Calculated properties

Formula & Space group & Case & Method & Result \\
\hline
Ta5AlSi2 & I4/mcm & Ge substituting for Si, 25% Ge & r²SCAN+rVV10 & density of states within about 0.4 eV of the Fermi level 0.260 states/eV per atom \\
SrPdGe3 & I4mm & - & HSE12s & density of states within about 0.4 eV of the Fermi level 0.287 states/eV per atom \\
Sc2SbBi & Pbcm & - & HSE & density of states within about 0.4 eV of the Fermi level 0.163 states/eV per atom \\
Ni4Zr3Si2 & P31m & neutral Ni-on-Zr antisite, periodic cell with 27 atoms & HSE12s+SOC & density of states within about 0.4 eV of the Fermi level 0.525 states/eV per atom \\
ZrCu6Ga6 & C2/m & - & BEEF-vdW & density of states within about 0.4 eV of the Fermi level 0.262 states/eV per atom \\
inverse Heusler CoFe2Ge & - & Ni dopant on a Co site, 1 in every 8 substituted & GGA-PBEsol & density of states within about 0.4 eV of the Fermi level 0.645 states/eV per atom; spin polarisation near the Fermi level -9.51 %; net spin moment of the cell 40.59 μB; largest spin moment on one atom 2.666 μB \\
In3Y9N2 & P-3m1 & Sn dopant on an In site (site 2 of 2), 1 in every 6 substituted & SCAN+rVV10 & density of states within about 0.4 eV of the Fermi level 0.725 states/eV per atom \\
Ni2Ge & P6_3/mmc & Ta dopant on a Ge site, x_Ta = 16.7% & MS-PBEl & density of states within about 0.4 eV of the Fermi level 0.508 states/eV per atom \\
MnLa2KO5 & Immm & - & r²SCAN-L & density of states within about 0.4 eV of the Fermi level 0.176 states/eV per atom; spin polarisation near the Fermi level 99.76 %; largest spin moment on one atom 3.669 μB \\
Al3Zn4La2Si & P-4m2 & - & r²SCAN+D3(BJ) & density of states within about 0.4 eV of the Fermi level 0.270 states/eV per atom \\
Pd9Cr2Sb & P4/mmm & neutral missing Pd atom (site 2 of 4), periodic cell with 24 atoms & AM05 & density of states within about 0.4 eV of the Fermi level 0.998 states/eV per atom; spin polarisation near the Fermi level 49.86 %; net spin moment of the cell 12.7 μB; largest spin moment on one atom 3.107 μB \\
TiS & P-6m2 & Al dopant on a Ti site, 1 in every 18 substituted & r²SCAN & density of states within about 0.4 eV of the Fermi level 0.328 states/eV per atom \\